Within HSE06, AgScGeS4 in I-4 (cell parameters taken from AgAlGeS4) is found to have an average nearest-neighbor distance of 2.275 Å and a ⟨d⟩ from the Sc site to its 4 NNs of 2.426 Å.

CuHg2BS4 in I-4 was studied in HSE12s, where its theoretical VBM–CBM gap equals 1.4 eV.

RbLi2ScAs2 in P-3m1 was studied in LDA, where its lowest zone-center optical phonon frequency (negative if imaginary) equals 68.72 cm-1.

MgCdHg2S4 in I-42m was studied in PBEsol (remark: doubtful), where its lattice thermal conductivity (κxx + κyy + κzz)/3 at 300 K equals 1.576 W/m-K, its phonon thermal conductivity perpendicular to the c-axis at 300 K equals 1.747 W/m-K, its c-axis lattice thermal conductivity at 300 K equals 1.235 W/m-K, its lattice thermal conductivity (κxx + κyy + κzz)/3 at 300 K with one isotope per element equals 1.589 W/m-K, its average electronic part of the relative permittivity equals 7.397 and its direction-averaged n(0) equals 2.720.

InSnSb in P3m1 was studied in rev-vdW-DF2, where its formation energy per atom equals 0.0 eV atom⁻¹.

Within HSE06, Ba2LaBiO6 in C2/m (under uniaxial strain of -3% in the [010] direction) is found to have a lowest zone-center optical phonon frequency (negative if imaginary) of 30.41 cm-1.

GaSF in R3m (at 6 gigapascals) was studied in PET-OMAD-S+D3(BJ) (machine-learned potential), where its atomic volume equals 16 Å^3/atom.

Mo6IrAl in Pm-3 was studied in PET-MAD-S 1.6 (machine-learned potential), where its atomic volume equals 15 Å^3/atom.

Within PBEsol+U, Cs2VMnF6 in Fm-3m (cell parameters taken from Rb2VMnF6) is found to have a lowest zone-center optical phonon frequency (negative if imaginary) of 85.38 cm-1.

Within PBEsol, ZrTiVSi6 in Cm is found to have a ⟨d⟩ from the Zr site to its 14 NNs of 2.853 Å.

Mn2Cd2SSe3 in R3m was studied in r²SCAN (remark: not the ground state), where its magnetization M equals 1.2 Bohr magnetons per atom.

RhCdIn in Imma was studied in r2SCAN+rVV10, where its formation energy per atom equals -0.3 eV atom⁻¹.